First-principles data

With HSE06 on r2SCAN geometries, we obtain for an O atom (neighbours Zn at 2.00 Å (which has 4 O), Zn at 2.03 Å (5 O), Zn at 2.04 Å (4 O), In at 2.19 Å (5 O); 2.38 Å from the defect) with the most spin in its sphere at interstitial H (charge 0; as H on metal; nearest metals Zn at 1.7 Å, Zn at 1.8 Å, Zn at 2.5 Å, Zn at 3.1 Å and In at 3.3 Å) in a-In-Zn-O (cation ratio In:Zn = 1:2) (remark: a learned potential made the glass; the structure isn't a minimum in HSE06; this form is never the stable one in HSE06) a Fermi contact coupling A_iso of ¹⁷O of -30.0 MHz, a ¹⁷O HFC tensor principal value of least magnitude of 14.0 MHz, a ¹⁷O hyperfine coupling Ayy (intermediate-magnitude principal value) of 14.0 MHz and an oxygen-17 principal hyperfine parameter A of largest magnitude of -119 MHz.

With r2SCAN-D4//ωB97X-D3(BJ), we obtain for gaseous B(PH3) (name: (phosphine)boron) (remark: a ground state's spin is unsure) an electronic spin-state splitting E_quartet − E_doublet of -0.05 eV.

With r2SCAN+rVV10, we obtain for BCl3(ads) on bare β-phase Mo2N(001) (coverage 0.69 per nm², reacted: split into B (on Mo) and 3 × Cl (on Mo), 3 B-Cl bonds opened) (remark: this method missed its lab check; the surface is metastable, as it has a lower form; other products may be lower) an adsorption energy with surface reaction, referenced to the gas-phase molecule (exothermic negative) of -5.75 eV.

With DFT (r2SCAN), we obtain for the Pd_Hf defect in monoclinic HfO2 (charge 0, atom: O with 1 Pd at 1.96 Å and 2 Hf at 2.07 to 2.10 Å, 2.0 Å from the defect) an O Bader charge q (ground state) of -1.06 e and a Δq_Bader(O) relative to the pristine bulk of 0.23 e.

With ωB97M-V/SMD//B3LYP-D4, we obtain for the Si–O cleavage reaction Si(CH3)(OH)2–OSiH3 + OH⁻ + N(CH3)4⁺ in water (cluster model of low-κ OSG) (associative route in 1 M pre-associated etchant with 3 extra explicit solvent waters) (remark: this method missed its lab check) a Gibbs free energy of the reactant complex relative to the separated reactants at 25 °C of -18.8 kJ/mol, a Gibbs energy of activation Δ‡G for TS1 measured from the isolated reactants (formation of the Si-O bond, 25 °C) of 42.3 kJ/mol, a ΔG of the adduct intermediate with respect to the separate reactants at 25 °C of 25.0 kJ/mol, a ΔG of TS2 vs. separated reactants (Si–O cleavage, 25 °C) of 28.1 kJ/mol and a product-complex free energy at 25 °C, referenced to the free reactants of -25.9 kJ/mol.

With DFT (r2SCAN), we obtain for an O atom (bonded to 1 In, 1 Ga and 1 Zn; 2.68 Å from the defect) at an O vacancy holding two H (charge +2; as one H on metal and a hydroxyl; the missing O was bonded to 2 Ga and 2 Zn; nearest metals Ga at 1.8 Å, Ga at 1.9 Å, Zn at 2.6 Å, Zn at 3.4 Å and Zn at 3.6 Å) in InGaZnO4 in a low-density amorphous state at 5.24 g/cm³ (remark: such values missed their lab check; a learned potential made the glass; includes a lasting rearrangement of the glass) a C_Q(¹⁷O) of 5.61 MHz and an asymmetry parameter η of the electric field gradient tensor of 0.68.

Calculations on the Co atom at the [1-100]-axis symmetric tilt grain boundary on the (11-23) plane of hcp Ru (solute concentration at the boundary of 1 atom/0.83 nm²) with RPBE (remark: the same calculation in r2SCAN missed its lab check) yield a solute binding energy at the most stable site relative to a substitutional site in bulk Ru, negative if bound of -0.25 eV.

With rev-vdW-DF2//r2SCAN+rVV10, we obtain for the etch reaction ZrF4(s) + 2 CH4(g) → ZrF2(CH3)2(g) + 2 HF(g) of bulk crystalline ZrF4 (space group C2/c) (remark: only r2SCAN+rVV10 has a lab check's verdict) an overall reaction energy, normalised to the number of atoms removed of 6.66 eV.